DFT results

The reaction O-H* + WF6 → O-WF5* + HF (first ligand exchange) on GaN(0001), with OH on three in four of the top Ga atoms and H2O on the rest (cell cross-section 1.05 nm² parallel to the surface) was studied in ωB97M-V//r2SCAN+rVV10 (remark: r2SCAN+rVV10 missed its lab check on barriers; a higher saddle may lie on the way; other bonds change too; the polar slab has an unscreened field), where its energy barrier measured from the adsorbed state equals 1.05 eV, its ΔE‡ measured from the infinitely separated reactants equals -0.51 eV, its backward barrier from an intermediate equals 1.09 eV and its overall barrier height, largest energy difference between any state and a later, higher one, counting desorption equals 1.05 eV.